Calculated properties

Within SCAN, BiSbSSe2 [Cm] is found to have a directional harmonic mean hole mass ⟨1/mh*⟩⁻¹ of 0.335 m_0.
A neutral W antisite on the Ti site (site 2 of 2) in Ti2TaW2N5 [P3m1] (40 atoms per supercell) was studied in r2SCAN+D3(BJ), where its electronic density of states near the Fermi level (within about 0.4 eV) equals 0.360 states/eV per atom.
ordered BaSe0.4S0.4Te0.2 [Cm] was studied in r²SCAN, where its E_mix (ref. Ba5Se4Te and Ba5S4Te, both I4/m) equals 3.593 meV atom⁻¹.
Within GGA-PBEsol, Cu substituting for Fe (site 2 of 6) in MnFe9CoPt [P4mm] (1 out of 18) is found to have a ΔE_sub of 0.7 eV.
A neutral Ni antisite on the Ti site in BaTiNiP2 [I-4m2] (25 atoms per supercell) was studied in PBEsol+SOC (remark: doubtful), where its net spin magnetisation per cell equals 0.419 μ_B, its largest on-site spin moment equals 0.080 μ_B and its magnitude of the largest atomic orbital magnetic moment equals 0.014 μ_B.
Within r²SCAN, Ga substituting for Al (next to 2 Al) in Y3CuAl3 [P-1] (1 out of 12) is found to have a unit-cell edge length a of 4.403 Å, a lattice constant b of 5.803 Å, a c-axis lattice parameter of 13.61 Å, a mean dopant–neighbour distance over the 2 closest atoms of 2.610 Å and a volume change per atom of -0.577 %.
The (010) surface of RuB [Immm] (7.4 Å film) was studied in r2SCAN+SOC, where its electronic density of states near the Fermi level (within about 0.2 eV) equals 0.563 states/eV per atom.
MgTiCu4 [P4/mmm] was studied in PBEsol+DMFT, where its largest local d moment surviving at long times in the paramagnet equals 0.405 μ_B and its maximum instantaneous local moment of a d shell equals 1.695 μ_B.
Within DFT-LDA, Np2NSb (11-20) [R-3m] (10.0-Å-thick slab) (remark: doubtful: it includes the strain energy of another functional's geometry) is found to have a surface energy of 1.4 J/m².
Pt4Se3S [Pm-3m] was studied in BEEF-vdW, where its electronic density of states near the Fermi level (within about 0.4 eV) equals 0.541 states/eV per atom, its arithmetic mean of the Voigt and Reuss shear moduli equals 30.83 GPa, its Young's modulus (Voigt–Reuss–Hill average) equals 85.14 GPa, its Poisson's ratio (Voigt–Reuss–Hill average) equals 0.381, its longitudinal sound velocity vl (polycrystalline) equals 3.682 km s⁻¹ and its S-wave velocity of the polycrystalline material equals 1.614 km s⁻¹.
CaY2Au2AgIn3 [Imm2] was studied in N12, where its electronic density of states near the Fermi level (within about 0.4 eV) equals 0.464 states/eV per atom.
Within r2SCAN+rVV10, the (100) surface of NiCu2Si [I-4m2] (3.6 Å film) is found to have a workfunction of 4.5 eV.